Calculated properties

With r²SCAN+rVV10, we obtain for the band of the C-H stretch of CH3 bonded to Mo and Si (the highest in wavenumber of 3 such; 2 modes per cell) at the reacting site after the step SiHMe3 → SiMe3* + H* on pristine Mo(110) slab (cell covering 1.1 square nanometres) (remark: not checked against measurements; the product may have lower forms) an IR intensity per cell from the dynamic dipole normal to the surface of 6.0 km/mol.
Calculations on hexagonal Co (#194) (pure shear stress on the (0001) plane in the [2-1-10] direction) with PBEsol yield a ΔV/V0 at shear strain γ = 1.4% of 0.0 %, a ΔV/V0 at shear strain γ = 3.5% of 0.1 %, a ΔV/V0 at shear strain γ = 7% of 0.3 % and a ΔV/V0 at shear strain γ = 10.5% of 0.6 %.
Calculations on Cp ligand loss from Al(N(CH3)2)2(Cp)* to give Al(N(CH3)2)2* and adsorbed Cp on the Al/Ru-terminated (110) surface of RuAl with harmonic transition-state theory on optB88-vdW//rev-vdW-DF2 (remark: the same calculation in rev-vdW-DF2 missed its lab check on barriers; an adsorbate's ring lies on the surface, and has nearly left its metal) yield a base-10 logarithm of the forward reaction rate constant in s⁻¹ at 200 °C of 6.3, a base-10 logarithm of the forward reaction rate constant in s⁻¹ at 300 °C of 7.7 and a base-10 logarithm of the forward reaction rate constant in s⁻¹ at 400 °C of 8.7.
Calculations on Al on Hf's site next to a vacancy of O in HfO2 (Pca21) (charge +2, spin 1/2, on the O site with 4 Hf at a mean 2.18 Å, about C1 symmetry, nucleus: Hf with 7 O at 2.04 to 2.50 Å, 2.5 Å from the atom with the most spin) with r²SCAN on HSE06 geometries (remark: the electron may be partly the host's own) yield an integrated spin magnetization in the atom's Voronoi volume of -0.005 electrons.
With ωB97M-V//ωB97X-D3(BJ), we obtain for gaseous BCl2(NC4H8) (name: dichloro(pyrrolidino)borane) a weight of N-centered 2p orbitals in the vertical-ionization hole orbital of 58 %, a weight of H-centered 1s orbitals in the vertical-ionization hole orbital of 16 %, a weight of Cl-centered 3p orbitals in the vertical-ionization hole orbital of 13 %, a weight of C-centered 2p orbitals in the vertical-ionization hole orbital of 7 %, a weight of B-centered 2p orbitals in the vertical-ionization hole orbital of 4 % and an RMS radius of the vertically ionized orbital of 1.7 Å.
Calculations on the reaction SiH4* + Br* → SiH3* + HBr* on Si-terminated NbSi2(10-12) precovered with 6.5 Br per nm² (1.53 nm² cell) with rev-vdW-DF2 (remark: the barrier may be too high, as the path starts above the reactants' lowest state; the surface itself rearranges; the layer rearranges into a higher form than its reference, and a lower one may exist) yield a length of the breaking Si-H bond in the transition state of 1.99 Å, a dTS(H-Br), forming bond of 1.73 Å, a magnitude of the imaginary vibrational wavenumber at the saddle point, slab kept rigid of 485 cm-1, a net atomic Bader charges summed over the adsorbate in the transition state of -0.18 e and a ΔE_ZPE‡ for the forward reaction of -0.11 eV.
With transition-state theory on PBEsol, we obtain for a lone Ga ad-atom on Ti(0001) (remark: the same calculation in r2SCAN+rVV10 missed its lab check on barriers; the program warned about an electronic state) a site-to-site jump frequency per path along the easiest direction at 25 °C of 1.1e+11 s⁻¹.
Calculations on the calcium–indium complex (Ca_Ga–In_Ga) in β-Ga2O3 (charge 0, spin 1/2, on the Ga site with 6 O at a mean 2.00 Å and the Ga site with 6 O at a mean 2.00 Å, about C1 symmetry, nucleus: O with 3 Ga at 1.86 to 1.95 Å, 2.76 Å from the atom with the most spin) with HSE06 yield a spin-up minus spin-down p occupation in the atom's PAW sphere of 0.036 electrons.
With r2SCAN, we obtain for a free-standing 0.73 nm thick (100) film of PtAl (P213) (6 atomic layers, both faces Al/Pt-terminated and cut 0.92 Å above the next Al/Pt layer, with 4.2 O atoms/nm² adsorbed in an ordered layer on the top face) a DOS at EF per conductor atom of 0.349 states/(eV atom).
Calculations on a lone Sb ad-atom on Zr(0001) with transition-state theory on PBEsol (remark: the same calculation in r2SCAN+rVV10 missed its lab check on barriers) yield a site-to-site jump frequency per path along the easiest direction at 25 °C of 7.5e+09 s⁻¹, a site-to-site jump frequency per path along the easiest direction at 100 °C of 2.4e+10 s⁻¹ and a site-to-site jump frequency per path along the easiest direction at 250 °C of 9.2e+10 s⁻¹.
With binary-encounter-Bethe (BEB) theory on G0W0 levels//ωB97X-D3(BJ), we obtain for gaseous TiF4(SMe2) (name: (dimethyl sulfide)tetrafluorotitanium) (remark: not checked against measurements) a total electron-impact ionization cross section at 100 eV of 17.1 Å², a total electron-impact ionization cross section at 200 eV of 14.6 Å², a total electron-impact ionization cross section at 500 eV of 9.18 Å² and a total electron-impact ionization cross section at 1000 eV of 5.72 Å².
With transition-state theory on RPBE with r²SCAN+rVV10's prefactor, we obtain for a single Co adatom at an A step (with a square microfacet) of Ir(111) (remark: the same calculation in r2SCAN+rVV10 missed its lab check on barriers; the prefactor is assumed, and may be tenfold off) a step-edge exchange rate per path for adatom descent at 25 °C of 0.019 s⁻¹, a step-edge exchange rate per path for adatom descent at 100 °C of 13 s⁻¹, a step-edge exchange rate per path for adatom descent at 250 °C of 22000 s⁻¹ and a step-edge exchange rate per path for adatom descent at 400 °C of 1.4e+06 s⁻¹.
With HSE06 ΔSCF on r²SCAN geometries, we obtain for the niobium–vacancy complex (Nb_Mo–V_S) in 2H-MoS2 (#194) (2H polytype, at the measured lattice, charge -1, atom: Mo with 5 S at 2.37 to 2.40 Å, 2.4 Å from the defect) (remark: such values missed their lab check, which had only other elements) a ΔBE(Mo 3d) vs. defect-free bulk of -0.70 eV.
With one-shot HSE06 on r²SCAN+rVV10 orbitals and geometries, we obtain for a freestanding rutile-type GeO2 (P42/mnm) nanosheet with (110) faces and a thickness of 6 cation layers ((2×1) surface supercell, unpassivated, 2 La_Ge + 1 V_O per 36 Å², dopants in the top cation layer) (remark: the same calculation in r2SCAN+rVV10 missed its lab check) a segregation energy E_seg relative to the centre of the film (negative if favourable) of -0.798 eV per La.
Calculations on gaseous V(NCO)4 (name: tetrakis(isocyanato)vanadium) with ωB97M-V//ωB97X-D3(BJ) yield a V 3d AO contribution to the excess-electron MO (optimized anion) of 67 %, a N 2p AO contribution to the excess-electron MO (optimized anion) of 15 %, an O 2p AO contribution to the excess-electron MO (optimized anion) of 9 %, a C 2p AO contribution to the excess-electron MO (optimized anion) of 7 % and an RMS radius of the excess-electron orbital in the relaxed anion of 1.8 Å.
Calculations on the band of the Hf-N stretch of N bonded to two C and Hf (mixed with the rock of CH3 bonded to N; 2 modes per cell) at the reacting site after the step Hf(NMe2)4 → Hf(NMe2)3* + NMe2* on pristine Al(111) slab (cell covering 1.1 square nanometres) with rev-vdW-DF2 (remark: not checked against measurements; the product may have lower forms) yield an IR intensity per cell from the dynamic dipole normal to the surface of 5.0 km/mol.
Calculations on decohesion at a (111) layer of osmium atoms substituting for rhodium in cubic Rh (#225) (4.0 Os atoms/nm² (1 per 4 primitive surface cells), charge-neutral supercell, cleaved between atomic layers 2.19 Å apart) with r2SCAN (remark: r2SCAN probably overstates the clean faces' magnetism) yield an unrelaxed W_sep at large separation of 4.904 J m-2.
With ωB97M-V/SMD//B3LYP-D4, we obtain for the intermediate in the aqueous cleavage of the Si-O bond of Si(CH3)(OH)2-OSiH3 (a cluster model of a low-k organosilicate) by HF (no further explicit waters, etchant at 1 mol/L, associative path; at this point: adduct) a Si–O(leaving group) Wiberg bond index of 0.58, an intrinsic atomic orbital partial charge on the central silicon atom of 1.86 e, an IAO partial charge of the leaving oxygen atom of -1.05 e and a Si-F Wiberg bond order (new bond) of 0.49.
Calculations on interstitial sulfur diffusion in cubic AlAs (path: the lowest for long-range travel, charge 0) with HSE06 (remark: not checked against measurements) yield a migration energy barrier of 0.92 eV, a migration volume ΔVm = ∂Em/∂P of 2.7 Å³, a biaxial strain sensitivity of the activation energy for migration, (001) plane, tension positive, signed minimum over orientations of -39 meV/%, a highest slope of migration energy vs. tensile biaxial strain in the (001) plane among hop orientations of 37 meV/%, a (∂Em/∂ε)_min over orientations, uniaxial stress along [110], tension positive of -30 meV/% and an upper limit over orientations of the slope of hopping barrier versus tensile strain, uniaxial loading along [110] of 66 meV/%.
With r2SCAN, we obtain for C bound to the N vacancy in hexagonal Ti2AlN (#194) (C–Ti coordination number 6, E_f(V_N) included, reference states: diamond and elemental N) (remark: not checked against measurements) an energy of solution ΔE_sol (ZPE not included) of 1.73 eV.
Calculations on the conversion of adsorbed Hf(NH2)F3 and adsorbed hydrogen into adsorbed Hf(NH2)F2 and adsorbed HF on Hf/N-terminated HfN(100) with harmonic transition-state theory on r²SCAN+rVV10//rev-vdW-DF2 (remark: the same calculation in rev-vdW-DF2 missed its lab check on barriers; a lower path, on which other bonds change too, may exist; freeing the products takes more than this barrier; a much lower path may exist; the saddle is mainly another motion than the bond's breaking; a reactant or product has no intact minimum) yield a log10 of the forward rate constant in s⁻¹ at 200 °C, per site at unit coverages of -23.2, a log10 of the forward rate constant in s⁻¹ at 300 °C, per site at unit coverages of -16.6 and a log10 of the forward rate constant in s⁻¹ at 400 °C, per site at unit coverages of -12.1.
With optB88-vdW//rev-vdW-DF2, we obtain for Si3H8* → SiH3SiH2SiH2* + H* over Si-terminated CoSi2(111) in the presence of 0.7 iPr-DAD per nm² (1.49 nm² cell, iPr-dad: 1,4-diisopropyl-1,4-diazabutadiene) (remark: not checked against measurements; an adsorbed state may be short-lived) a surface reaction energy ΔE, each adsorbate in its own cell of -0.80 eV.
Calculations on the ionization equilibrium [Ca(C2HO4)(H2O)6]⁺ ⇌ H⁺ + [Ca(C2O4)(H2O)6] in aqueous media (ligand, in any protonation state: oxalate) with LC-ωPBE-D3(BJ)/SMD//B3LYP-D4 with no outer waters and a literature proton hydration energy (remark: the same calculation in ωB97M-V/SMD missed its lab check; the method's mean absolute error on like measurements is 4.1 log units) yield an acidity constant pK_a at 25 °C of 4.9.
Calculations on interstitial chlorine (Cl_i) in tetragonal ordered AlSb0.5As0.5 (#115) (atomically ordered alloy) with HSE06 (remark: a lower state may be missing; this method missed its lab check) yield a most positive stable charge of 1 e and a q_min (lowest stable charge state) of -1 e.